Computed values

According to DFT (PBEsol), SnZr3O8 (P-43m) has a magnetic moment of 0.00 μB/atom.
At the r2SCAN meta-GGA level, Y4NiAg (F-43m) shows a root-mean-square Fermi velocity of 1.05 10⁵ m/s, a plasma frequency along a of 1.00 eV, a plasma frequency along b of 1.00 eV and a plasma frequency along c of 1.00 eV.
According to r2SCAN+rVV10, the (001) surface of Mg3TeSe2 (Immm) has a surface energy of 0.46 J/m2.
At the AMSET (on r2SCAN's bands) level, Tl2GeS3 (P-1) shows a mobility of electrons in the photodiode of 19.5 cm²/(V s) and a mobility of holes in the photodiode of 8.4 cm²/(V s).
At the derived from displacements and Berry phases for the dielectric response (r2SCAN+U) level, MnBa2O3 (C2/c) shows a lowest polar vibration of 89 cm⁻¹.
At the r2SCAN, Reuss's bound at 300 K level, Sc2Si (Pnma) shows a Reuss bulk modulus at 300 K by r2SCAN of 81.2 GPa.
At the r2SCAN meta-GGA level, Pb2PtO6 (Pnnm) shows a lattice thermal conductivity along a at 300 K by the Boltzmann equation in r2SCAN of 5.69 W/(m K), a lattice thermal conductivity along b at 300 K by the Boltzmann equation in r2SCAN of 14.94 W/(m K), a lattice thermal conductivity along c at 300 K by the Boltzmann equation in r2SCAN of 8.63 W/(m K), a free path beyond which half of the heat is carried at 300 K by the Boltzmann equation in r2SCAN of 109.5 nm, a mean lattice thermal conductivity with one isotope of each element at 300 K by the Boltzmann equation in r2SCAN of 9.78 W/(m K) and a share of the heat-carrying phonons' scattering that is by four-phonon collisions at 300 K by the Boltzmann equation in r2SCAN of 10.0 %.
According to r2SCAN meta-GGA, Zn3Sr2 (Cmcm) has a resistivity at 300 K of a square wire 8 nm wide in r2SCAN, with any correction for spin-orbit coupling of 37.5 μΩ cm, a Drude lifetime of the electrons at 300 K of 7.61 fs, a phonon-limited resistivity at 77 K by Ziman's formula in r2SCAN, with any correction for spin-orbit coupling of 7.68 μΩ cm, a plasma energy in r2SCAN of 4.19 eV, a rise of the phonon-limited resistivity with temperature at 300 K in r2SCAN, with any correction for spin-orbit coupling of 0.344 % per K and a ratio of the highest to the lowest resistivity by direction in r2SCAN, with any correction for spin-orbit coupling of 1.93.
At the HSE06 hybrid DFT level, Zn2Hg2TeS3 (C2) shows a calculated band gap of 1.31 eV.
According to HSE06+D3, (CH3NH3)2HgI4 (Cmce) has a calculated least direct gap of 1.80 eV, a density of 3.54 g/cm³ and an energy above competing phases of 64 meV/atom.
At the rev-vdW-DF2 level, tetratin triphosphide (R-3m) shows a density of 5.72 g/cm³, an energy above competing phases of -10 meV/atom and a states at Fermi level of 0.27 per eV per atom. In the lab, Sn4P3 (R-3m) shows a density of 5.87 g/cm³ (As3Sn4 type, X-ray diffraction).
At the r2SCAN+rVV10 level, the InBa3As3(100) surface (Pnma) shows an ionization potential of 2.84 eV.